Computed values

1. amorphous SiO2 with 4.1 OH per nm², C atom (in C12H14Hf; bonded to 3 C and Hf; one of 2 alike) of the adsorbed product of the step O-H* + O-Hf(MeCp)2(OMe)* → (O)2Hf(MeCp)2* + MeOH (earlier: Hf(MeCp)2Me(OMe) binds at O-H and loses Me as CH4), coverage 0.69 per nm²: r2SCAN ΔSCF on r2SCAN+rVV10 geometries (remark: not checked against measurements; one small patch, and a learned potential made the glass; the surface is metastable, as it has a lower form; the product may have lower forms) core-level C 1s binding-energy shift (relative to C bonded to 3 C and Hf in gaseous Hf(MeCp)2Me(OMe)) 0.35 eV, initial-state part of the C 1s shift (relative to C bonded to 3 C and Hf in gaseous Hf(MeCp)2Me(OMe)) 0.93 eV, final-state (screening) part of the C 1s shift (relative to C bonded to 3 C and Hf in gaseous Hf(MeCp)2Me(OMe)) -0.58 eV
2. gas-phase dissociative ionization e⁻ + 2-C4F8 → CF3CFCF⁺ (rearranged) + CF3 + 2 e⁻, parent molecule: (E)-octafluoro-2-butene: B2GP-PLYP-D3(BJ)//ωB97X-D3(BJ) (remark: this method's mean absolute error is over its lab check's limit) 0 K thermochemical threshold energy 11.72 eV
3. Rh (Fm-3m), coherent twin boundary on (111), under 2% tensile biaxial strain in the plane: LDA on r2SCAN geometries (remark: not checked against measurements) planar fault energy 89.6 mJ/m²
4. adsorbed Ni monomer on ML 1T-HfS₂, unreacted with the surface: HSE06+D3(BJ)//r2SCAN+rVV10 (remark: the same calculation in r2SCAN+rVV10 missed its lab check) atomic binding energy to the surface, referenced to the atom in vacuum (positive if bound) 3.35 eV
5. Mo(110)/a-Al₂O₃/Mo(110) sandwich structure with 6.2 additional oxygen atoms per square nanometre, interface no. 1: r²SCAN (remark: one small model of the interface; the same calculation in HSE06 failed its lab check) electron Schottky barrier height at the metal/oxide interface 1.46 eV
6. ClF₃ on the clean rutile SnO₂(110) surface, molecular adsorption, coverage 0.78 nm⁻²: r2SCAN+rVV10 (remark: at best metastable, as a reacted form is lower in r2SCAN+rVV10) shortest adsorbate–surface F–Sn distance 2.14 angstrom, largest change in Cl–F bond distance upon adsorption 0.221 angstrom
7. substitutional N at the O site in a-InGaZnO with In:Ga:Zn = 1:1:2, on a host O site, original nearest neighbours Ga (1.80 Å), Ga (1.88 Å) and Zn (1.96 Å): r²SCAN (remark: a learned potential made the glass; not checked against measurements, and a related check on crystals missed; the RPA puts such levels lower in energy; one site in one model) (-1/+1) thermodynamic transition level below the conduction band edge 0.92 eV
8. clean (100)-oriented TiN surface, Zr atom (bonded to 4 N, and to N of the surface) of intact adsorbed Zr(NMe2)4, coverage = 0.86/nm2: PBEsol ΔSCF on r2SCAN+rVV10 geometries (remark: its lab check passed, but had no case like this; its calibration, in a metal, may not carry over; less sure for a transition metal in a compound) BE(Zr 3d5/2) relative to the Fermi edge with single-line experimental calibration 180.24 eV
9. amorphous In-Ga-Zn-O (In:Ga:Zn = 3:2:1), Ga atom (neighbours O at 1.84, 1.84 and 1.88 Å; nearest metal Ga at 3.03 Å; 1.98 Å from the defect) with the most spin in its sphere at an O vacancy (charge +1; the missing O was bonded to 2 In, 1 Ga and 1 Zn; nearest metals Ga at 2.0 Å, Zn at 2.5 Å, In at 2.7 Å, In at 3.1 Å and In at 3.6 Å): LAK on r2SCAN geometries (remark: a learned potential made the glass; it may ionize in a larger cell; this form is never the stable one in HSE06) integrated s spin density within the atom's PAW sphere 0.104 electrons, p-orbital spin population in the atom's PAW sphere 0.095 electrons, d-orbital spin population in the atom's PAW sphere 0.006 electrons
10. a-InGaZnO₄ (low density, 4.75 g/cc), O vacancy (charge +1; the missing O was bonded to 1 In and 2 Ga; nearest metals In at 1.8 Å, Ga at 1.8 Å, Ga at 2.8 Å, Ga at 3.2 Å and Zn at 3.6 Å): r²SCAN (remark: not checked against measurements; a learned potential made the glass; this form is never the stable one in HSE06) square root of the second central moment of the full EPR spectrum due to In, Ga and H hyperfine interactions 149.6 mT, RMS field spread σ_B of the whole In, Ga and H EPR hyperfine pattern about its center of gravity (largest single-nucleus contribution excluded) 55.7 mT, spin participation number divided by the number of atoms in the cell (N ≈ 170) 0.051
11. hydrogen-covered silicon (001)-2×1 surface with a single gallium atom in the nearest like top-layer site without a bond to the reaction site, reaction H* + H* → H2(g) (recombinative desorption) at the two atoms of one dimer (Si-H and Si-H), no H on Ga, 2.36 nm² surface cell: transition-state theory on RPBE//r2SCAN+rVV10 (remark: r2SCAN+rVV10 missed its lab check on barriers) lg(k/s⁻¹) at 400 °C -5.0, lg(k/s⁻¹) at 600 °C -0.7, lg(k/s⁻¹) at 800 °C 1.9, lg(k/s⁻¹) at 1000 °C 3.8
12. amorphous SiC:H with a hydrogen content of 42 at.% (simulation cell Si₄₀C₄₄H₆₀), reaction Si-CH3 + H2 → Si-H + CH4 of one molecule with one Si-CH3 bond, for the bond with the lowest-energy transition state found: r2SCAN on r2SCAN+rVV10 geometries (remark: barely checked against measurements; the glass is a bond-switching model; probably about 0.2 eV too low, to judge by coupled cluster on molecules) activation barrier ΔE‡ referenced to the molecule's most stable precursor state at the bond 2.06 eV
13. rutile TiO₂/SiO₂ (001) superlattice, 1 and 1 cation planes in turn, stress-free, space group Cmmm, the ideal rutile cell's axes a ≤ b: PBEsol on r2SCAN+rVV10 geometries (remark: not checked against measurements) average titanium Born charge along a 4.50 e, average Born effective charge of Ti along the b axis 4.50 e, average dynamical effective charge of titanium in the c direction 7.55 e, average silicon Born charge along a 5.09 e, average Born effective charge of Si along the b axis 5.09 e, average dynamical effective charge of silicon in the c direction 4.19 e
14. the gas-phase dissociative electron attachment e⁻ + Re(OH)4 → Re(OH)3 + OH⁻: B2GP-PLYP-D3(BJ)//ωB97X-D3(BJ) (remark: not checked against measurements) 0 K thermochemical threshold energy 1.67 eV
15. ScNiGa₂ (Cmcm, #63), r2SCAN-relaxed structure, a < c < b: r2SCAN + SOC + Boltzmann transport with a constant mean free path (remark: not checked against measurements) orbital MR (B ⊥ I, Bλ = 100 T nm, three-axis average) 1.4 %, orbital MR (B ⊥ I, Bλ = 1000 T nm, three-axis average) 29 %, longitudinal orbital magnetoresistance Δρ/ρ at Bℓ = 100 T nm, averaged over three axes 0.32 %, longitudinal orbital magnetoresistance Δρ/ρ at Bℓ = 1000 T nm, averaged over three axes 8.1 %
16. polar orthorhombic (Pca21) HfO2 with Fe on 12.5% of the cation sites and compensating vacancies on 3.12% of the O sites, stress-free, one quasi-random Hf28Fe4O62 cell: r2SCAN+rVV10 direction-averaged clamped-strain static permittivity 23.1, static dielectric constant for E ∥ a (long axis), clamped cell 20.4, ε_22^S (static) 23.1, static dielectric constant along the polar c axis at fixed strain 26.0